Simulation summary

DFT-PBEsol predicts that Na3AuTe2 in I4_132 (same cell size and shape as Ag3AuTe2) (remark: doubtful) has a mh* (harmonic average over directions) of 0.940 m_0.